| crystal | case | method | remark | fraction of the bulk out-of-plane polarization retained at the center of the film [%] |
|---|---|---|---|---|
| tetragonal (P4mm) PbTiO3(001) sandwiched between SrO-terminated SrRuO3(001) electrodes under short-circuit conditions | 17 cation planes thick, ending in TiO2, cubic perovskite SrRuO3 strained to fit the film, abrupt single-domain model, with Hf in place of all the outermost cations at its top interface, polarized away from the top interface | r2SCAN+rVV10 | not checked against measurements; carriers spilled into the film in r2SCAN+rVV10, so barriers and fields reflect a pinned band edge, not the interface | 71 |
| tetragonal (P4mm) BaTiO3(001) sandwiched between RuO2-terminated SrRuO3(001) electrodes under short-circuit conditions | 17 cation planes thick, ending in BaO, cubic perovskite SrRuO3 strained to fit the film, abrupt single-domain model, with La in place of all the outermost cations at its top interface, polarized away from the top interface | r2SCAN+rVV10 | not checked against measurements; a band edge is near the Fermi level in r2SCAN+rVV10, so carriers may spill into the film | 92 |
| orthorhombic (Pca2_1) Hf0.5Zr0.5O2(111) ferroelectric capacitor with Ru(0001) electrodes at zero bias | 6 cation monolayers, chemically ordered, hcp Ru epitaxially strained to the film, sharp interfaces, monodomain, P referenced to Fm-3m fluorite, 1/2 ML N added at the top interface (1 ML = one per outermost cation), P pointing down | r2SCAN+rVV10 | not checked against measurements | 96 |
| a shorted capacitor of polar (Pca21) HfO2 (001) between Au(111) electrodes | 8 cation planes thick, fcc Au strained to fit the film, abrupt single-domain model, polarization counted from cubic fluorite | r2SCAN+rVV10 | not checked against measurements; an electrode reconstructed | 102 |